Computed values

Compound, Symmetry, Method, Result
PdBiSb, No. 11, r2SCAN+rVV10, "electrons per atom (filled shells, Sb 5s) 1.8; band centre from the Fermi level (filled shells, Sb 5s) -9.28 eV; electrons per atom (filled shells, Sb 5p) 3.2; band centre from the Fermi level (filled shells, Sb 5p) -3.47 eV"
Fe3Rh12Zn, P4/mmm, r2SCAN, largest spin moment within a sphere 3.36 μB
CaUTaO6, P-31c, r2SCAN+U, electron mass (in the ab plane) 4.9 m_e; electron mass (along c) 15 m_e
Ni2IrTe6, No. 162, r2SCAN+rVV10, elastic constant (C11) 140 GPa; elastic constant (C12) 55.8 GPa; elastic constant (C13) 27.1 GPa; elastic constant (C33) 50.3 GPa; elastic constant (C44) 15.6 GPa; elastic constant (C15) 5.0 GPa
Na3P3O6N3H3·H2O, C2, r2SCAN, shear modulus 21.5 GPa; Young's modulus 54.7 GPa; Poisson ratio 0.27; density 2.40 g/cm³; hydrostatic bulk modulus 40.2 GPa; universal anisotropy index 0.24
Bi2(SO4)(TeO3)2, C2/c, r2SCAN, electron density of states mass 3.5 m_e; effective density of conduction states at 300 K 1.6e+20 per cm³; distance to the next conduction band 0.10 eV; hole mass 4.9 m_e; hole density of states mass 4.2 m_e; effective density of valence states at 300 K 2.2e+20 per cm³
NaGdCr2O8, I-4m2, r2SCAN, energy above hull 0.0 meV/atom; cohesive energy 5.28 eV/atom; density 4.23 g/cm³
Rb2MoBr2F4, No. 139, r2SCAN+U+rVV10, site moments (Mo) 1.06 μB